{"formula": "bare Ru(0001) surface relative to amorphous TiO2 with 4.1 OH nm⁻²", "case": "initial uptake of tricarbonyl(trimethylenemethane)ruthenium after the inhibitor trimethoxy(propyl)silane (100 Pa; a layer with a one-molecule gap in each cell wherever it stays), precursor gas at 10 Pa", "xc": "transition-state theory on rev-vdW-DF2//r²SCAN+rVV10 (no better than guessing on published processes)", "remark": "this method missed its lab check on sticking probabilities; first steps on ideal surfaces, not a film's selectivity; one patch of a glass that a learned potential made; this approach missed its lab check on selectivity; uptake on Ru(0001) may be too high", "log10 of the uptake rate ratio of Ru(0001) to TiO2 at 150 °C": 12.7}
{"formula": "reaction AlH(MeCp)* → Al(MeCp)* + H* on Al/Sc-terminated Al3Sc(111)", "xc": "harmonic transition-state theory on r²SCAN+rVV10//rev-vdW-DF2", "remark": "the same calculation in rev-vdW-DF2 missed its lab check on barriers", "log10 kf(200 °C) in s⁻¹": 11.0, "log10 kf(300 °C) in s⁻¹": 11.4, "log10 kf(400 °C) in s⁻¹": 11.7, "300 °C reverse rate constant per site at unit coverages, log10(k/s⁻¹)": 8.8}
{"formula": "AlN(10-10) with every surface Al capped by one NH2 and every surface N by one H", "case": "reaction N-AlMeCl* + H → N-AlCl(CH2)* + H2 (hydrogen abstraction by a radical; following N-H* + AlMe2Cl → N-AlMeCl* + CH4; the grafted Al is bonded to one N and one NH2 of the surface), 0.93 nm² surface cell", "xc": "r²SCAN+rVV10", "remark": "not checked against measurements; no other adsorption site was searched", "E(pre-reaction complex) − E(surface) − E(gas-phase reactant) [eV]": -0.19}
{"formula": "SiO2 on the polar faces of 4H-SiC (model 4)", "case": "C atom (bonded to 1 C at 1.57 Å and 3 Si at 1.94 to 1.95 Å; 1.7 Å from the defect's centre; 3.2 Å into the 4H-SiC from the interface at the C face (000-1) of 4H-SiC) at a Si vacancy (charge +1; spin moment 1 μB; 3.9 Å into the 4H-SiC from the interface at the C face (000-1) of 4H-SiC) in a stack", "xc": "PBEsol ΔSCF on HSE06 geometries", "remark": "atoms' shifts narrowly missed their lab check; one small model of the interface; the mean of any spin-split line; atoms move off their sites", "C 1s binding energy shift with respect to the average in the interior of defect-free 4H-SiC [eV]": 1.16}
{"formula": "H2O(a) + I(a) → HI(a) + OH(a) reaction on the Si-terminated (10-11) slab of hexagonal MoSi2", "xc": "optB88-vdW//rev-vdW-DF2", "remark": "the same calculation in rev-vdW-DF2 missed its lab check; the surface itself rearranges", "activation energy Ea (reference: reactants adsorbed separately) [eV]": 0.68}
{"formula": "fcc Au", "case": "vacancy–Ti complex (VAu–TiAu), in the lowest-lying minimum on its diffusion path", "xc": "RPBE", "remark": "the same calculation in PBEsol missed its lab check", "trace of the relaxation volume tensor [Å3]": -9.4}
{"formula": "regular Si-Si bond near the SiO2/Si0.5Ge0.5(001) interface with Si0.5Ge0.5 strained to Si", "case": "1.6 Å into the Si0.5Ge0.5 from interface 1, total charge 0, reaction: Si-Si + HF → Si-F + H-Si", "xc": "r²SCAN+rVV10", "remark": "one path at one site in one model; the products have a lower arrangement; not checked against measurements", "reverse barrier [eV]": 1.68, "EFS − EIS [eV]": 0.20}
{"formula": "gas-phase dissociative ionization e⁻ + BH2(NHtBu) → BH2 + NHtBu⁺ (rearranged) + 2 e⁻", "xc": "CCSD(T)//ωB97X-D3(BJ)", "remark": "not checked against measurements", "minimum energy thermochemically required for the reaction at 0 K [eV]": 10.88}
{"formula": "Zn-Si co-doped wurtzite GaN with 16.7% Zn and 16.7% Si on the cation sites", "case": "relaxed lattice parameters and positions (zero stress), one Ga32Zn8Si8N48 SQS, no configurational averaging", "xc": "r²SCAN+rVV10", "density [g cm⁻³]": 5.740, "effective frequency of polar phonons polarized perpendicular to c [1/cm]": 552, "effective polar phonon frequency along the c axis [1/cm]": 534}
{"formula": "gas-phase electron-impact dissociative ionization RuO2H2 + e⁻ → RuO2H⁺ (rearranged) + H + 2e⁻", "xc": "CCSD(T)//ωB97X-D3(BJ)", "remark": "not checked against measurements; some of this molecule's thresholds have a large triples correction", "minimum energy thermochemically required for the reaction at 0 K [eV]": 12.21}
{"formula": "5-coordinate surface site on α-AlF3(01-12)", "case": "reaction Al* + PMe3(g) → Al(PMe3)* at a top Al atom (originally bonded to 5 F), surface unit cell of 1.92 nm²", "xc": "rev-vdW-DF2//r²SCAN+rVV10", "remark": "not checked against measurements", "ΔE_rxn for the ligand-uptake step [eV]": -1.91}
{"formula": "gas-phase protolysis CoCp2 + HI → CoCpI + CpH", "xc": "ωB97X-D3(BJ)", "298 K reaction entropy at 1 bar [J/(mol K)]": 52.5, "reaction zero-point energy change ΔE_ZPE [kJ/mol]": 11.3}
{"formula": "a-InGaZnO (In:Ga:Zn = 1:1:2)", "case": "O atom (bonded to 2 In and 2 Zn; 3.68 Å from the defect) at interstitial H (charge +1; as a hydroxyl; nearest metals Zn at 2.5 Å, Zn at 2.6 Å, In at 2.8 Å, Zn at 2.8 Å and Zn at 2.9 Å)", "xc": "r2SCAN", "remark": "not checked against measurements; a learned potential made the glass; without the cell's charged background, about 0.2 eV higher per unit of positive charge; with the core hole its sign may differ", "initial-state O 1s core-level shift (CLS) from the mean O binding energy in the defect-free film [eV]": 0.00, "initial-state ΔBE(O 1s) vs. the same atom without the defect [eV]": 0.18}
{"formula": "aqueous conversion of [Ce(C2H5NO2)(OH)(H2O)5]³⁺ (distorted dodecahedral, singlet, ligand bound by 2 carboxyl O, protonated at amine N) to [Ce(C2H5NO2)(OH)(H2O)6]³⁺ (tricapped trigonal prismatic, singlet, ligand bound by 2 carboxyl O, protonated at amine N)", "case": "balanced by liquid water; ligand, in any protonation state: glycinate", "xc": "ωB97M-V/SMD//B3LYP-D4 with no outer waters", "remark": "not checked against measurements", "standard free energy change ΔG° at 25 °C [kJ/mol]": 2.0}
{"formula": "cubic Rh", "sg": "Fm-3m", "case": "adsorbed atomic O on the (111) surface, unreconstructed stepped (332) surface, 12.3 Å wide terraces, close-packed B steps with triangular microfacets, O adsorbed in hcp hollows at the terrace center every 8.0 Å parallel to the step, each bound to 3 terrace Rh", "xc": "PBEsol", "remark": "converged only to about 0.04 eV", "change in work function (Φ − Φ_clean) [eV]": 0.13}
{"formula": "B11 TiAu", "sg": "P4/nmm", "xc": "PBEsol + Boltzmann transport with electron-phonon scattering", "remark": "the same calculation in r2SCAN missed its lab check", "phonon-limited electrical resistivity along a at 295 K [μΩ·cm]": 12.3, "phonon-limited electrical resistivity along c at 295 K [μΩ·cm]": 29.2, "resistivity due to phonon scattering at T = 295 K (1/σ_avg, with σ averaged over directions) [μΩ·cm]": 15.2, "phonon-limited electron mean free path at 295 K, calculated as ρλ divided by the phonon-limited resistivity [nm]": 9.05}